DFT results

Compound; Symmetry; Method; Remark; Result
NbSnS4; P-6m2; rVV10; -; lowest ω_opt(Γ) (< 0 if imaginary) -58.59 cm^-1
LiHTe; Pmc21; GGA-PBE; -; "lowest ω_opt(Γ) (< 0 if imaginary) 22.43 cm^-1; direction-averaged optical dielectric constant 3.961; directionally averaged long-wavelength refractive index 1.990"
TiSiO4; Cmmm; GGA-PBE; doubtful; "lowest ω_opt(Γ) (< 0 if imaginary) 25.37 cm^-1; direction-averaged optical dielectric constant 5.749"
ordered TiTa0.5Nb0.5N2; R3m; PET-OMAD-S (machine-learned potential); -; lowest ω_opt(Γ) (< 0 if imaginary) 109.8 cm^-1